Computed values

Co2Ag2AlAs (space group P3m1, No. 156), uniaxial strain ∥ [0001]: +4.5% / DFT (PBE) / volume per atom 16 Å³/atom
KLaTi2O6 (space group I-42m, No. 121) / DFT (PBEsol) / volume per atom 12 Å³/atom